DFT results

triclinic Li4In2Al2Se3S5 (P1), biaxially strained by +1% in the (100) plane, cell otherwise fixed by DFT-PBEsol => mean distance to the nearest neighbour 2.365 Å, shortest distance from Al to its first shell of neighbours 2.263 Å, longest distance from Al to its first shell of neighbours 2.407 Å
monoclinic K2PbSnGeS4 (Cm) by DFT-PBEsol => formation energy -0.71 eV/atom